DFT results

According to DFT-PBE, a two-dimensional structure of NbWSe4 (under an in-plane biaxial strain of +0.5%) has a work function of 5.33 eV. At the HSE06@PBE level, Ga5AlP6 [P3m1, #156] shows a calculated band gap of 2.29 eV.